DFT results

* Heusler HfNi2Al (space group Fm-3m), (110) surface, 4.3 Å film: HSE12s+SOC D(E) averaged from about 0.2 eV below to about 0.2 eV above E$_F$ 0.777 states/eV per atom
* HfTi$_5$In$_6$(001) surface (space group Immm, No. 71), d$_{slab}$ = 6.3 Å: HSE06 hybrid DFT D(E) averaged from about 0.2 eV below to about 0.2 eV above E$_F$ 0.977 states/eV per atom
* Sc$_4$PtNi$_2$Au(11$\bar{2}$0) surface (space group R$\bar{3}$m, No. 166), d$_{slab}$ = 6.8 Å: r²SCAN+rVV10 D(E) averaged from about 0.2 eV below to about 0.2 eV above E$_F$ 0.612 states/eV per atom
* TiPd$_4$Al$_3$(11$\bar{2}$0) surface (space group R$\bar{3}$m, No. 166), d$_{slab}$ = 4.3 Å: DFT (PBEsol) D(E) averaged from about 0.2 eV below to about 0.2 eV above E$_F$ 0.737 states/eV per atom
* La$_2$PdAs(001) surface (space group Cmcm, No. 63), d$_{slab}$ = 6.5 Å: DFT (PBEsol) D(E) averaged from about 0.2 eV below to about 0.2 eV above E$_F$ 0.896 states/eV per atom
* CaPdNiP$_2$(100) surface (space group I$\bar{4}$m2, No. 119), d$_{slab}$ = 6.0 Å: MS-B86bl D(E) averaged from about 0.2 eV below to about 0.2 eV above E$_F$ 0.412 states/eV per atom
* CaPd$_2$Sn(10$\bar{1}$0) surface (space group P6$_3$/mmc, No. 194), d$_{slab}$ = 7.9 Å: r2SCAN meta-GGA D(E) averaged from about 0.2 eV below to about 0.2 eV above E$_F$ 0.433 states/eV per atom
* Y$_6$Al$_2$O (space group Fm$\bar{3}$m, No. 225): r2SCAN meta-GGA D(E) averaged from about 0.2 eV below to about 0.2 eV above E$_F$ 0.862 states/eV per atom
* fcc metallic silver: HSE06 hybrid DFT D(E) averaged from about 0.2 eV below to about 0.2 eV above E$_F$ 0.232 states/eV per atom, average electron speed at the Fermi level 16.24 10⁵ m/s
* Cu3Ti-type Cu$_3$Sn(001) surface, d$_{slab}$ = 9.6 Å: HSEsol D(E) averaged from about 0.2 eV below to about 0.2 eV above E$_F$ 0.271 states/eV per atom
* HfPd$_5$In$_4$(101) surface (space group P4/mmm, No. 123), d$_{slab}$ = 9.7 Å: HSE12s D(E) averaged from about 0.2 eV below to about 0.2 eV above E$_F$ 0.423 states/eV per atom
* Ag2PO4 (space group Fddd), (001) surface, 11.8 Å film: HSE06 hybrid DFT D(E) averaged from about 0.2 eV below to about 0.2 eV above E$_F$ 0.275 states/eV per atom
* La$_4$Sc, film with its surfaces parallel to the (110) planes, slab thickness ca. 8 Å, Miller indices {100} in the underlying cubic lattice, Y substitution at the outermost La positions: vdW-DF3-opt2 D(E) averaged from about 0.2 eV below to about 0.2 eV above E$_F$ 2.361 states/eV per atom
* MnRh$_5$In$_4$(110) surface (space group P4/mmm, No. 123), d$_{slab}$ = 4.5 Å: HSE03 D(E) averaged from about 0.2 eV below to about 0.2 eV above E$_F$ 0.386 states/eV per atom, DOS spin polarization near E$_F$ 2.24 %, maximum site-projected spin moment 4.270 μB
* Mn3Co, (0001) film, about 8 Å thick, with Ru for the outermost Co: DFT (PBEsol) D(E) averaged from about 0.2 eV below to about 0.2 eV above E$_F$ 1.050 states/eV per atom
* WMo$_2$Si$_6$ (space group Fmmm, No. 69): HSE06 hybrid DFT D(E) averaged from about 0.2 eV below to about 0.2 eV above E$_F$ 0.051 states/eV per atom
* Sc5NiAg4, (110) film, about 9 Å thick (on the ordered crystal's own axes): BEEF-vdW D(E) averaged from about 0.2 eV below to about 0.2 eV above E$_F$ 1.028 states/eV per atom
* NbPt$_2$(100) surface (space group Immm, No. 71), d$_{slab}$ = 5.6 Å: r2SCAN meta-GGA D(E) averaged from about 0.2 eV below to about 0.2 eV above E$_F$ 1.023 states/eV per atom
* Ir$_4$Zn$_5$(110) surface (space group I4/mmm, No. 139), d$_{slab}$ = 11.2 Å: HSE06 hybrid DFT D(E) averaged from about 0.2 eV below to about 0.2 eV above E$_F$ 0.526 states/eV per atom
* MnPt3Cu (space group Cmcm): r²SCAN+rVV10 (remark: not the ground state) D(E) averaged from about 0.2 eV below to about 0.2 eV above E$_F$ 0.705 states/eV per atom, DOS spin polarization near E$_F$ 15.81 %, maximum site-projected spin moment 4.048 μB
* Sc$_5$IrZn$_4$(101) surface (space group P4/mmm, No. 123), d$_{slab}$ = 12.8 Å: BEEF-vdW D(E) averaged from about 0.2 eV below to about 0.2 eV above E$_F$ 0.893 states/eV per atom
* V$_3$Ru$_3$Ga$_2$(11$\bar{2}$0) surface (space group R3m, No. 160), d$_{slab}$ = 8.4 Å: r2SCAN meta-GGA D(E) averaged from about 0.2 eV below to about 0.2 eV above E$_F$ 0.731 states/eV per atom
* TaMo$_3$(101) surface (space group P4/nmm, No. 129), d$_{slab}$ = 9.2 Å: DFT (PBEsol) D(E) averaged from about 0.2 eV below to about 0.2 eV above E$_F$ 0.828 states/eV per atom
* BaZnBiSb(100) surface (space group I4/mmm, No. 139), d$_{slab}$ = 9.1 Å: r2SCAN meta-GGA D(E) averaged from about 0.2 eV below to about 0.2 eV above E$_F$ 0.206 states/eV per atom